First-principles data

| Crystal | Space group | System | expt. | Functional | Remark | Electron affinity [eV] |
|---|---|---|---|---|---|---|
| AgNiO2 | - | (100) film, about 10 Å thick (on the ordered crystal's own axes) | - | HSE06 | doubtful | 4.87 |
| ScSe2 | - | 2D sheet | - | PBEsol | - | 4.46 |
| YMoO3 | Pnma | (100) surface, 8.8 Å film | - | HSE06 | not the ground state | 2.61 |
| BaAgBiSe3 (010) surface | P2_1/m, monoclinic | 6.4 Å film | - | HSE06 | - | 3.33 |
| Sn2SSe3 | P2/m | sheet, 2 layers | - | rev-vdW-DF2 | - | 5.50 |
| SrTiSb2 (11-20) surface | R-3m, rhombohedral | 4.1 Å film | - | HSE06 | doubtful: this k-mesh is coarse for a metal | 3.13 |
| BiSeBr | P6_3mc, hexagonal | 2D sheet, 4 layers | - | r2SCAN+D3(BJ) | doubtful | 5.96 |
| BaFeO6I (11-20) surface | P312, trigonal | 7.9 Å film | - | r2SCAN | not the ground state | 5.55 |
| Bi2Sb2Se3Te3 | - | Bi_Te× (3-fold site) in a sheet, 20-atom cell | - | HSE06 | doubtful | 4.86 |
| NbS2H | R3m | sheet, 2 layers | - | mTASK | - | 3.86 |
| Mg2CdZn2Te5 (100) surface | I-4m2, tetragonal | 8.9 Å film | - | PBEsol | - | 3.59 |
| Ga2I3 | P21/c | (100) surface, 12.8 Å film | - | r2SCAN | - | 3.39 |
| ordered Ga0.5Al0.5P (11-20) surface | R-3m, rhombohedral | 7.7 Å film | - | HSE06 | - | 4.07 |
| In2Al2BAs5 (11-20) surface | R3m, rhombohedral | 8.0 Å film | - | TM | - | 4.04 |
| Bi2InS4I (010) surface | C2/m, monoclinic | 7.9 Å film | - | LDA | - | 4.07 |
| SnGe2 (101) surface | I4_1/amd, tetragonal | 8.2 Å film, hydrogen-capped | - | r2SCAN+SOC | - | 4.02 |
| V2CdBr6 | - | Hf_V in a sheet, 1 in 10 | - | vdW-DF-cx | doubtful | 3.55 |
| KNaPH (11-20) surface | P3m1, trigonal | 12.4 Å film | - | HISS | - | 1.36 |
| ordered Mg0.5Zn0.5S (11-20) surface | P3m1, trigonal | 3.9 Å film | - | mBEEF | - | 2.98 |
| Mg2CoBr6 | P-31m | sheet, 1 layer | - | HSEsol | - | 4.20 |
| Cr2InCl6 (11-20) surface | P-31m, trigonal | 6.2 Å film | - | r2SCAN | - | 5.38 |
| BaCuSF (100) surface | P4/nmm, tetragonal | 16.1 Å film | - | r2SCAN | - | 1.44 |
| ordered Mg0.4Zn0.6S (100) surface | Imm2, orthorhombic | 5.8 Å film | - | HISS | - | 2.80 |
| 2H-SnS2 | P-3m1 | sheet, 3 layers | SnS2 (P-3m1): electron affinity = 4.24 eV | r2SCAN+rVV10 | - | 5.17 |